First-principles data

crystal, symmetry, case, theory, result
Hf2Ta2NbC5 (hafnium tantalum niobium carbide), R-3m, -, rSCAN, density of states within about 0.2 eV of the Fermi level 0.244 states/eV per atom
C2Ge2Si3Sn, Cm, -, DFT (PBE), density of states within about 0.2 eV of the Fermi level 0.099 states/eV per atom
NbVNi6, C2/m, -2% uniaxial strain along [001], DFT (PBEsol), "density of states within about 0.2 eV of the Fermi level 0.533 states/eV per atom; energy relative to the unstrained cell 2.375 meV/atom; uniaxial stress, positive in tension -3.224 GPa"
PdNiSi2 (palladium nickel silicide), P2_1, -, DFT (PBEsol), density of states within about 0.2 eV of the Fermi level 0.321 states/eV per atom
IrPdSi2, Pmm2, -, WC, density of states within about 0.2 eV of the Fermi level 0.289 states/eV per atom; mean Fermi velocity 5.636 10⁵ m/s
LiNiAl2, Fm-3m, on the lattice of LiIrAl2, SCAN, density of states within about 0.2 eV of the Fermi level 0.248 states/eV per atom; mean Fermi velocity 9.633 10⁵ m/s; largest spin moment on one atom 0.000 μB
PtPd2NiSi4 (platinum palladium nickel silicide), Pm, -1.5% biaxial strain in the (001) plane, DFT (PBEsol), "density of states within about 0.2 eV of the Fermi level 0.280 states/eV per atom; energy relative to the unstrained cell 5.751 meV/atom; mean in-plane stress, positive in tension -4.337 GPa"
NbTi3Si3Ge, Pm, +4.5% shear strain between [010] and [001], DFT (PBEsol), density of states within about 0.2 eV of the Fermi level 0.598 states/eV per atom; energy relative to the unstrained cell 16.33 meV/atom; shear stress 7.816 GPa
GeNiSiTi, Pmn2_1, +2.25% shear strain between [001] and [100], DFT-LDA, density of states within about 0.2 eV of the Fermi level 0.341 states/eV per atom
intermetallic Ni2Al5, I4/mmm, +2.4% uniaxial strain along [110], DFT (PBEsol), "density of states within about 0.2 eV of the Fermi level 0.320 states/eV per atom; uniaxial stress, positive in tension 3.827 GPa"
B1 CGe, -, -, PBEsol+D3(BJ), density of states within about 0.2 eV of the Fermi level 0.406 states/eV per atom; mean Fermi velocity 6.956 10⁵ m/s; energy relative to the P63/mmc structure 106.4 meV/atom
GeSiTi2, Pmmm, -3% biaxial strain in the (001) plane, DFT (PBE), "density of states within about 0.2 eV of the Fermi level 0.605 states/eV per atom; mean Fermi velocity 3.457 10⁵ m/s; energy relative to the unstrained cell 22.64 meV/atom; mean in-plane stress, positive in tension -8.118 GPa"
intermetallic MnCo2Pd, Pmm2, on the lattice of MnCo2Ni, DFT-LDA, density of states within about 0.2 eV of the Fermi level 1.623 states/eV per atom; mean Fermi velocity 1.834 10⁵ m/s; spin polarisation near the Fermi level 14.35 %; largest spin moment on one atom 1.469 μB
LaNi2P2 (lanthanum nickel phosphide), I4/mmm, +3.6% shear strain between [110] and [001], DFT (PBEsol), density of states within about 0.2 eV of the Fermi level 0.392 states/eV per atom
intermetallic MgY2NiAu, Cmmm, -, DFT-LDA, density of states within about 0.2 eV of the Fermi level 0.740 states/eV per atom
CNTa2, Imm2, -, r2SCAN meta-GGA, density of states within about 0.2 eV of the Fermi level 0.517 states/eV per atom; mean Fermi velocity 3.532 10⁵ m/s